Computed values

compound & system & method & remark & result \\
\hline
amorphous Ga2O3 & Ga atom (with a share of the trapped electrons; neighbours O at 1.92, 1.95 and 1.97 Å; H at 1.95 Å; nearest metal Ga at 2.48 Å; 1.46 Å from the defect) at an O vacancy holding one H (charge -1; as H on metal; the missing O was bonded to 3 Ga; nearest metals Ga at 1.5 Å, Ga at 1.8 Å, Ga at 2.2 Å, Ga at 3.3 Å and Ga at 3.4 Å) & HSE06 ΔSCF on r²SCAN geometries & not checked against measurements; a learned potential made the glass; metals trap two of the electrons; without the cell's charged background, about 0.2 eV higher per unit of positive charge & XPS chemical shift ΔE_b of the Ga 2p level relative to its mean in the defect-free film -0.48 eV \\
amorphous ternary oxide containing gallium and zinc in a mole ratio of 1 to 1 & Ga atom (neighbours O at 1.86, 1.87, 1.88, 2.09 and 2.15 Å; nearest metal Zn at 2.90 Å; 2.61 Å from the defect) at interstitial H (charge +1; as a hydroxyl; nearest metals Ga at 2.4 Å, Zn at 2.6 Å, Zn at 2.6 Å, Ga at 2.6 Å and Zn at 2.7 Å) & HSE06 ΔSCF on r²SCAN geometries & not checked against measurements; a learned potential made the glass; without the cell's charged background, about 0.2 eV higher per unit of positive charge & XPS chemical shift ΔE_b of the Ga 2p level relative to its mean in the defect-free film 0.54 eV \\
GaN/Si3N4 heterostructure formed on the polar surfaces of GaN & Ga atom (bonded to 4 N at 1.85 to 1.99 Å; 2.5 Å from the defect's centre; 1.6 Å into the GaN from the interface at the N face (000-1) of GaN) at a Si dangling bond (backed by three N) (charge +1; 0.6 Å into the amorphous Si3N4 from the interface at the N face (000-1) of GaN) in a stack & PBEsol ΔSCF on HSE06 geometries & atoms' shifts narrowly missed their lab check; one small model of the interface & shift in the gallium 2p core-electron binding energy from its mean inside the pristine GaN 0.85 eV; Ga 2p core-level shift in the initial-state approximation, relative to the average for atoms inside the GaN in the absence of the defect 0.94 eV; core-hole screening term in the gallium 2p photoemission shift from the mean line inside the GaN before the defect is introduced -0.09 eV \\
amorphous In-Ga-Zn oxide (In:Ga:Zn = 5:1:3) & Ga atom (neighbours O at 1.89, 1.91, 1.98 and 2.11 Å; H at 1.61 Å; nearest metal In at 2.99 Å; 1.61 Å from the defect) at an O vacancy with one H 3.8 Å away (charge -1; as H on metal; the missing O was bonded to 1 Ga and 2 Zn; the metals nearest to the vacant site are In at 1.6 Å, In at 1.8 Å, Zn at 1.9 Å, Zn at 3.5 Å and In at 3.6 Å) & HSE06 ΔSCF on r²SCAN geometries & not checked against measurements; a learned potential made the glass; it may ionize in a larger cell; metals trap two of the electrons, and in HSE06 such forms are almost never as stable as charge +1; without the cell's charged background, about 0.2 eV higher per unit of positive charge & XPS chemical shift ΔE_b of the Ga 2p level relative to its mean in the defect-free film 0.35 eV \\
Al2O3/cation-terminated In0.5Ga0.5As(001) & Ga atom (bonded to 1 O at 1.89 Å, 1 Cl at 2.26 Å and 2 As at 2.45 to 2.53 Å; bonded to the added Cl; 0.6 Å into the In0.5Ga0.5As from the interface) at a Ga dangling bond (backed by two As and one O) with added Cl (charge 0; 0.1 Å into the In0.5Ga0.5As from the interface) in a stack & PBEsol ΔSCF on HSE06 geometries & atoms' shifts narrowly missed their lab check; one small model of the interface; the alloy is an ordered stand-in & shift in the gallium 2p core-electron binding energy from its mean inside the pristine In0.5Ga0.5As 0.40 eV; Ga 2p core-level shift in the initial-state approximation, relative to the average for atoms inside the In0.5Ga0.5As in the absence of the defect -0.07 eV; core-hole screening term in the gallium 2p photoemission shift from the mean line inside the In0.5Ga0.5As before the defect is introduced 0.47 eV \\
amorphous 3:2:1 indium-gallium-zinc oxide & Ga atom (with a share of the trapped electrons; neighbours O at 1.88, 1.91 and 1.94 Å; nearest metal Ga at 2.38 Å; 1.73 Å from the defect) at an O vacancy holding one H (charge -1; as H on metal; the missing O was bonded to 2 In and 2 Ga; nearest metals Ga at 1.6 Å, Ga at 1.7 Å, In at 2.5 Å, In at 2.9 Å and In at 3.5 Å) & LAK ΔSCF on r²SCAN geometries & not checked against measurements; a learned potential made the glass; metals trap two of the electrons, and in HSE06 such forms are almost never as stable as charge +1; includes a lasting rearrangement of the glass; without the cell's charged background, about 0.2 eV higher per unit of positive charge & XPS chemical shift ΔE_b of the Ga 2p level relative to its mean in the defect-free film -0.36 eV \\
a-SiO2-coated a-InGaZnO4 (model structure 2) & Ga atom (bonded to 3 O at 1.78 to 1.83 Å and 1 Cl at 2.26 Å; bonded to the added Cl; 6.3 Å into the amorphous InGaZnO4 from the interface) at an O vacancy with added Cl (charge +1; 6.4 Å into the amorphous InGaZnO4 from the interface) in a stack & HSE06 ΔSCF & atoms' shifts narrowly missed their lab check; one small model of the interface; includes a wider rearrangement of the stack & Ga 2p binding energy shift relative to the average inside the defect-free amorphous InGaZnO4 0.26 eV \\
amorphous ternary oxide containing indium and gallium in a mole ratio of 1 to 1 & Ga atom (neighbours O at 1.81, 1.82 and 1.87 Å; H at 1.67 Å; nearest metal Ga at 3.01 Å; 1.67 Å from the defect) at interstitial H (charge -1; as H on metal; nearest metals Ga at 1.7 Å, In at 1.8 Å, Ga at 2.7 Å, In at 3.1 Å and Ga at 3.3 Å) & r²SCAN ΔSCF & not checked against measurements; a learned potential made the glass; usually not the lowest form at this charge; includes a lasting rearrangement of the glass; without the cell's charged background, about 0.2 eV higher per unit of positive charge & XPS chemical shift ΔE_b of the Ga 2p level relative to its mean in the defect-free film -0.03 eV \\